formula; theory; remark; defect segregation energy, E_seg, from the IrAl bulk to the boundary (negative for attraction) [eV]
diffusion of the pair of substitutional S and a vacancy on Al sites along the Σ3 (112)[1-10] symmetric tilt grain boundary in CsCl-type IrAl; RPBE; not checked against measurements; -0.89